Simulation summary

formula; space group; case; method; result
TiAl₇; Fm3̄m, No. 225; -; PBEsol; electronic density of states near the Fermi level (within about 0.4 eV) 0.612 states/eV per atom
HfTiN₂; R3̄m, No. 166; neutral Ti-on-Hf antisite defect (Ti_Hf), 28-atom cell; r²SCAN; electronic density of states near the Fermi level (within about 0.4 eV) 0.409 states/eV per atom
Pd₃S₈; R3̄, No. 148; neutral native Pd interstitial (Pdᵢ), 33-atom cell; BEEF-vdW; electronic density of states near the Fermi level (within about 0.4 eV) 0.532 states/eV per atom
RuCo₂Ni₃Al₆; P2/m, No. 10; substitutional In on the Al site (In_Al) (site 2 of 3), 8.33% In; PBEsol; "electronic density of states near the Fermi level (within about 0.4 eV) 0.440 states/eV per atom; electron spin polarization in an energy window around E_F 3.60 %; maximum site-projected spin moment 0.344 μB"
NaCu4S4; P-3m1; -; LDA; electronic density of states near the Fermi level (within about 0.4 eV) 0.260 states/eV per atom
Y₄SiGeS₂; I4̄m2, No. 119; substitutional P on the Ge site (P_Ge), 1 in 4; PBEsol; electronic density of states near the Fermi level (within about 0.4 eV) 0.220 states/eV per atom
Ir₄InSe₈; I4̄m2, No. 119; substitutional Rh on the Ir site (Rh_Ir), 1 in 8; r²SCAN; electronic density of states near the Fermi level (within about 0.4 eV) 0.471 states/eV per atom
SrMg₆In₆; C2/m, No. 12; -; LDA; electronic density of states near the Fermi level (within about 0.4 eV) 0.399 states/eV per atom
CaNbGe; I4/mmm; -; HSE06; electronic density of states near the Fermi level (within about 0.4 eV) 0.509 states/eV per atom
V₆PtIn; Pm3̄, No. 200; -; SCAN+rVV10; electronic density of states near the Fermi level (within about 0.4 eV) 1.109 states/eV per atom
Pt₃Si; Pnma, No. 62; -; optB88-vdW; electronic density of states near the Fermi level (within about 0.4 eV) 0.330 states/eV per atom
Cu2SnTe3; Cm; Se substituting for Sn, 1 in 5; PBEsol; electronic density of states near the Fermi level (within about 0.4 eV) 0.346 states/eV per atom
NbV₄In; F4̄3m, No. 216; -; LDA; electronic density of states near the Fermi level (within about 0.4 eV) 1.265 states/eV per atom
RuNiCu2Al4; Amm2; neutral Ni-on-Ru antisite, 32-atom cell; r²SCAN+rVV10; electronic density of states near the Fermi level (within about 0.4 eV) 0.314 states/eV per atom
Nb₅Cr; Cmmm, No. 65; substitutional Zr on the Nb site (Zr_Nb) (site 2 of 3), 5% Zr; SCAN+rVV10; electronic density of states near the Fermi level (within about 0.4 eV) 1.220 states/eV per atom
Y6RuRh5; Cmmm; neutral Ru-on-Y antisite (next to 6 Rh and 2 Ru), 36-atom cell; HSE06; electronic density of states near the Fermi level (within about 0.4 eV) 0.373 states/eV per atom